Calculated properties

YRu₃SnSi [P6̄m2]
functional: PBE+SOC
calculated band gap: 0.00 eV

rock-salt HfC [Fm-3m], +2% biaxial strain in the (001) plane
functional: RPBE
calculated band gap: 0.00 eV

Co2CuAl3 [C2/m]
functional: r2SCAN meta-GGA
calculated band gap: 0.00 eV

In₄Sb₃N [P4̄3m]
functional: DFT (PBE)
calculated band gap: 0.00 eV

Ta₂O₅ [Pmm2]
functional: HSE06@PBE
calculated band gap: 3.80 eV
experiment: Ta2O5 (phase not stated): band gap = 3.9 eV

SrC₂N₂S₂ [C2/c]
functional: DFT (PBE)
calculated band gap: 3.76 eV

ordered Si₀.₅Ge₂.₅N₄ [Pm], +1% (001) biaxial strain
functional: HSE06@PBE
calculated band gap: 3.44 eV

Rb₂PNO₆ [Pm]
functional: DFT (PBEsol)
calculated band gap: 3.01 eV

ordered Ge₀.₂₅Si₀.₇₅ [P4̄m2], -4.5% (001) biaxial strain
functional: HSE06 hybrid DFT
calculated band gap: 0.37 eV

BaMgTe2O7 [Ama2], -3% uniaxial strain along [100]
functional: r2SCAN meta-GGA
calculated band gap: 2.75 eV

Hf3W3Al2C4 [P-3m1]
functional: DFT-LDA
calculated band gap: 0.00 eV

Ga3P2As [I-4m2]
functional: DFT (PBEsol)
calculated band gap: 1.27 eV

Tl [Fm3̄m], shear strain of +3% between the [001] and [110] directions
functional: rSCAN
calculated band gap: 0.00 eV
experiment: unstrained Tl (P63/mmc): band gap = 0 eV (a metal, no gap)

ordered WS₁.₅Se₀.₅ [P2/m]
functional: HSE06@PBE
calculated band gap: 1.40 eV

AlNiCu [I4mm]
functional: DFT (PBEsol)
calculated band gap: 0.00 eV

LiNa₂SbI₆ [P4/m]
functional: PBE+D3(BJ)
remark: doubtful: the gap is so narrow that the bands may be crossed or inverted
calculated band gap: 0.08 eV